We ran DFT (PBEsol) on PbSi3O8 in #71 (remark: doubtful: the cell and its end members may not have kept one structure) and found that its mixing energy relative to PbO2 and SiO2 in the P42/mnm structure is 200.6 meV per atom.